Simulation summary

1. tetragonal AlCuPt2 (space group P4/mmm, no. 123), +3% [110] uniaxial strain: LDA (remark: doubtful) uniaxial stress σ (positive in tension) 6.706 GPa
2. Tl-2201 (CuBa2Tl2O6) (space group I4/mmm, no. 139), [001] axis strained by -1.5%, remaining dimensions unchanged: GGA-PBEsol (remark: doubtful) uniaxial stress σ (positive in tension) -2.075 GPa
3. tetragonal Ni2CoSi6 (space group I4/mmm, no. 139), +2% [100] uniaxial strain: revPBE (remark: doubtful) uniaxial stress σ (positive in tension) 3.382 GPa
4. orthorhombic FeAgO2 (space group Cmcm, no. 63), +2% [100] uniaxial strain: GGA-PBE (remark: doubtful) uniaxial stress σ (positive in tension) 2.688 GPa